compound; symmetry; case; functional; remark; result
SnO; P4/nmm; litharge structure, in tension along [001], other stresses relaxed; r2SCAN+rVV10; -; "gap between the layers (at 0% tensile strain) 2.480 Å; gap between the layers (at 1% tensile strain) 2.523 Å; gap between the layers (at 2.5% tensile strain) 2.587 Å; gap between the layers (at 5% tensile strain) 2.696 Å; gap between the layers (at 5.6% tensile strain) 2.724 Å; gap between the layers (at 6.2% tensile strain) 2.751 Å"
BAs; F-43m; in shear on (111) along [1-10], other stresses relaxed; RPBE; -; "Cauchy shear stress at 1.4% shear strain 1.56 GPa; Cauchy shear stress at 3.5% shear strain 3.86 GPa; Cauchy shear stress at 7% shear strain 7.60 GPa; Cauchy shear stress at 10.5% shear strain 11.1 GPa; Cauchy shear stress at 14% shear strain 14.1 GPa; Cauchy shear stress at 17.5% shear strain 16.3 GPa"
Sr-doped polar orthorhombic Hf0.5Zr0.5O2 (Pca2₁) with Sr on 3.12% of cation sites and charge-compensating vacancies on 1.56% of O sites; -; (001) film at -1% biaxial strain, one quasi-random Zr16Hf15SrO63 cell, uniform polarization reversal with oxygen crossing the cation planes, through Pbcm; DFT (PBEsol); "the same calculation in r2SCAN+rVV10 missed its lab check; real films switch at far lower fields"; "intrinsic coercive field for forward switching, from the steepest slope of the energy path 18.3 MV/cm; intrinsic coercive field for backward switching, from the steepest slope of the energy path 19.0 MV/cm"
an N vacancy near the interface of Si2N2O on Si(001); -; 3.3 Å into the amorphous Si2N2O from interface 1, at a site bonded to 3 Si; HSE06 hybrid DFT; "one site in one model; this method missed its lab check; includes rebonding"; configuration coordinate displacement ΔQ for the +1/0 transition 8.8 amu^½ Å
alpha-Al2O3; R-3c; As on Al's site, net spin 0 μB at charge -2 and 1 μB at charge -3; DD-r2SCAN + one-dimensional multiphonon theory with HSE06 coupling; "one charge is never the lowest (negative U); the carrier changes its orbital on the way; from an extrapolated curve; such values missed their lab check badly, and real capture can be far faster"; σ_n(T = 300 K) for direct multiphonon capture of an electron at a defect of charge -2 1.2e-20 cm²
reaction AlCl3* → AlCl2* + Cl* on Al/Sc-terminated Al3Sc(111) precovered with 2.5 (MeCp) per nm²; -; 2.03 nm² cell; rev-vdW-DF2; "this method missed its lab check on clean surfaces' barriers; the surface itself rearranges; the layer rearranges into a higher form than its reference, and a lower one may exist; an adsorbed state may be short-lived; it may split as it lands; the saddle has no imaginary mode on a rigid slab; may include a further rebuilding of the surface"; energy barrier for the surface reaction from the adsorbed initial state 0.01 eV
bare (110)-oriented tantalum surface; -; "C atom (in C14H17Ru; bonded to H, 2 C and Ru, and to Ta of the surface) of reacted Ru(EtCp)2 (split into C14H17Ru (on Ta) and H (on Ta)), coverage 0.81 per nm²"; r2SCAN+rVV10; other products may be lower; "d_C-H 1.14 Å; shortest C–C bond 1.45 Å; maximum bond distance r_max(C–C) 1.46 Å; d_C-Ru 2.23 Å; adsorbate–surface C–Ta bond length 2.44 Å; height relative to the topmost heavy atom of the surface before adsorption 2.6 Å"
zircon (ZrSiO4); -; Al_Si–P_Si, charge 0, atom: Al with 4 O at 1.72 to 1.73 Å, part of the defect; r2SCAN ΔSCF; such values missed their lab check, which had only other elements; "Al 2p core-level binding energy shift relative to substitutional Al on the Si site in charge state -1 0.26 eV; initial-state component of the Al 2p XPS chemical shift, referenced to aluminum substituting for silicon in the -1 charge state 0.26 eV; final-state contribution to the Al 2p core-level shift relative to Al on the Si site in charge state -1 0.00 eV"
non-crystalline Ga-Zn oxide of metal composition Ga:Zn = 1:1; -; "Zn atom (bonded to 4 O; 3.90 Å from the defect) at an O vacancy (charge +2; the missing O was bonded to 2 Ga and 1 Zn; nearest metals Ga at 2.0 Å, Ga at 2.1 Å, Zn at 2.1 Å, Ga at 2.2 Å and Ga at 3.2 Å)"; LAK on r2SCAN geometries; "such values missed their lab check; a learned potential made the glass; includes a lasting rearrangement of the glass"; ⁶⁷Zn quadrupolar coupling constant C_Q 15.1 MHz
a shorted capacitor of wurtzite Ga0.67Sc0.33N (0001) between Al-ended NiAl(001) electrodes; -; 8 cation planes thick, ordered alloy with zigzag chains of the rarer cation, CsCl-type NiAl strained to fit the film, abrupt single-domain model, at the interface that the polarization points away from; r2SCAN+rVV10; not checked against measurements; "number of contacts from film Sc to electrode Al, normalized by interface area 9.4 per nm²; smallest interatomic separation between film-side Sc and electrode-side Al 2.93 Å; mean interfacial bond length between film Sc and electrode Al 3.11 Å"
first intermediate in the aqueous cleavage of the Si-Si bond of Si(OH)2-Si on an edge of a ten-atom cage cut from silicon and capped with H, as on a (100) face (a cluster model of silicon) by water (helped by H3PO4); -; "3 further explicit waters, etchant at 1 mol/L, associative path; at this point: adduct"; ωB97M-V/SMD//B3LYP-D4; -; "Si–Si(leaving group) Wiberg bond index 0.79; net atomic charge of the silicon centre from intrinsic atomic orbitals 1.19 e; IAO charge q(Si) of the leaving atom -0.14 e"
wurtzite GaN; P6_3mc; Fe_Ga–Zn_Ga, charge -1, spin 5/2, about Cs symmetry, nucleus: Ga with 4 N at 1.94 to 1.95 Å, 3.19 Å from the atom with the most spin; HSE06 hybrid DFT; -; "C_Q(⁶⁹Ga) -2.05 MHz; asymmetry parameter η 0.14; N↑ − N↓ in the atom's Voronoi cell 0.008 electrons; site-projected net spin of s character (PAW sphere) 0.002 electrons; N_p↑ − N_p↓ in the atom's PAW sphere 0.004 electrons; d contribution to the site's PAW-sphere spin magnetisation 0.003 electrons"
amorphous In-Ga-Zn oxide (In:Ga:Zn = 10:1:1); -; "O atom (bonded to 3 In and 1 Zn; 2.99 Å from the defect) at an O vacancy with one H 2.7 Å away (charge -1; as H on metal; the missing O was bonded to 3 In; the metals nearest to the vacant site are Ga at 1.6 Å, In at 2.1 Å, In at 2.1 Å, In at 2.2 Å and In at 3.9 Å)"; r2SCAN meta-GGA; "such values missed their lab check; a learned potential made the glass; it may ionize in a larger cell; metals trap two of the electrons, and in HSE06 such forms are almost never as stable as charge +1"; "¹⁷O QCC (C_Q) -1.92 MHz; electric field gradient asymmetry parameter 0.75"
splitting of CH2C(O)CHCCCH* into co-products CH2C(O)CHCC* and CH* on the (100) face of rhodium; -; -; rev-vdW-DF2; this method missed its lab check; energy barrier for the surface reaction from the adsorbed initial state 0.79 eV
an extra Ni atom in organosilicate glass (SiCOH) with one methyl group to each Si; -; charge 0, mean over cells' lowest sites; r2SCAN+rVV10 on r2SCAN geometries; "not checked against measurements; the glass is a bond-switching model"; "E_sol (ref. bulk Ni) 2.82 eV; solution energy relative to a free nickel atom -2.03 eV"
COOH/Ir(211) precovered with hfac at a density of 1.6 nm⁻²; -; 1.82 nm² cell, hfac: hexafluoroacetylacetonate; rev-vdW-DF2; -; "nearest surface Ir distance from adsorbate O 2.11 Å; nearest surface Ir distance from adsorbate C 1.99 Å; longest intra-adsorbate O-C bond length 1.33 Å; d_O–H of the adsorbed species 0.98 Å"